Calculated properties

rutile VO2 (P42/mnm) by WC => net magnetization 0.33 Bohr magnetons per atom
purple gold (AuAl$_2$), (111) face, film 3.5 angstroms in thickness by MS2 (remark: doubtful: the k-mesh, or the interpolation on it, may be too coarse) => work function Φ 4.17 eV
ordered Mg$_{0.25}$Cd$_{0.75}$, thin (111)-oriented layer, around 10 angstroms thick, outermost cadmium swapped out for zinc by PBE (remark: doubtful) => density of states within about 0.2 eV of the Fermi energy 0.484 states/eV per atom
FeB-type HfSi (100) surface, film 10.3 angstroms in thickness by LDA (remark: doubtful: it includes the strain energy of another functional's geometry) => surface energy per unit area 2.75 J m⁻²
GaVSe$_4$ (C2, monoclinic) by PBEsol => lattice parameter along the a axis 7.693 Å, length of lattice vector b 10.18 Å, c-axis lattice parameter 5.438 Å, crystallographic density D$_x$ 4.814 g/cm³, average nearest-neighbor distance ⟨d$_{NN}$⟩ 2.302 Å, average bond length from Ga to its 4 closest atoms 2.424 Å
ordered Zr$_{0.5}$Ti$_{0.5}$NCl (P2/m, monoclinic) by r2SCAN (remark: doubtful: it includes the strain energy of another functional's geometry) => formation enthalpy -1.95 eV atom⁻¹
HfSiTe$_4$ (110) surface (Cmc2$_1$, orthorhombic), film 11.4 angstroms in thickness by HSE06 => EA 4.15 eV
TiMoRe$_2$ (Fm$\bar{3}$m, cubic) by PET-OMat-S (machine-learned potential) => mean atomic volume 15.3 Å³ per atom